Computed values

According to DFT-r2SCAN, a Ga atom (bonded to 4 O; 3.62 Å from the defect) at an O vacancy holding one H (charge +1; as H on metal; the missing O was bonded to 3 In; nearest metals In at 1.9 Å, In at 2.2 Å, In at 2.3 Å, Ga at 2.9 Å and Ga at 3.5 Å) in a-InGaZnO4 obtained at a quenching rate of 3 K ps⁻¹ (remark: not checked against measurements; a learned potential made the glass; without the cell's charged background, about 0.2 eV higher per unit of positive charge; with the core hole its sign may differ) has a Ga 1s BE shift (initial state only) vs. mean Ga BE of the defect-free film of -0.28 eV and a defect-induced initial-state shift in the Ga 1s binding energy of the same atom of 0.12 eV.